{"compound": "hydroxylated rutile SnO2(110), with 4.7 terminal OH and 4.7 bridging OH per nm²", "system": "reaction O-ZnCl* + H2O → O-Zn(OH)* + HCl (co-reactant's ligand exchange; following O-H* + ZnCl2 → O-ZnCl* + HCl; the grafted Zn is bonded to one O and one OH of the surface), 1.29 nm² cell", "method": "HSE06-D3(BJ)//r²SCAN+rVV10", "remark": "r2SCAN+rVV10 missed its lab check on barriers; a lower path may exist; no saddle was found; other bonds change too; sensitive to the slab's thickness", "activation barrier (from the adsorbed state) [eV]": 1.97}
{"compound": "amorphous 1:4:1 indium-gallium-zinc oxide", "system": "In atom (bonded to 6 O; 2.76 Å from the defect) at interstitial H (charge -1; as a hydroxyl; nearest metals Ga at 2.5 Å, Ga at 2.6 Å, In at 2.8 Å, Ga at 2.8 Å and Ga at 3.6 Å)", "method": "LAK on r²SCAN geometries", "remark": "such values missed their lab check, which had only other elements; a learned potential made the glass; metals trap two of the electrons, and in HSE06 such forms are almost never as stable as charge +1; the sign means little, as η is near 1", "quadrupole coupling C_Q of ¹¹⁵In [MHz]": -156}
{"compound": "monoclinic hafnia", "system": "defect pair of a substitutional lutetium impurity at the hafnium site and a substitutional tantalum impurity at the hafnium site, ground-state structure at each charge state q", "method": "HSE06 hybrid DFT", "remark": "the supercell may bias an open shell's anisotropy; not checked against measurements", "change in formation energy at a hydrostatic volume change of -1.5% (charge +1, Fermi level at the valence band top) [meV]": 22, "change in formation energy at a hydrostatic volume change of +1.5% (charge +1, Fermi level at the valence band top) [meV]": -46, "change in formation energy at -2% biaxial strain in the (001) plane (charge +1, Fermi level at the valence band top) [meV]": 9, "change in formation energy at +2% biaxial strain in the (001) plane (charge +1, Fermi level at the valence band top) [meV]": -89, "change in formation energy at -1% strain under uniaxial stress along [100] (charge +1, Fermi level at the valence band top) [meV]": -2, "change in formation energy at +1% strain under uniaxial stress along [100] (charge +1, Fermi level at the valence band top) [meV]": -8}
{"compound": "elementary step MoN(PF3)* → MoN* + PF3* on the Mo/N termination of β-Mo2N(001)", "method": "optB88-vdW//rev-vdW-DF2", "remark": "the same calculation in rev-vdW-DF2 missed its lab check; a ligand is bound by another atom than usual; no saddle was found on the path", "energy of the proposed path's top above the adsorbed reactant [eV]": 0.36}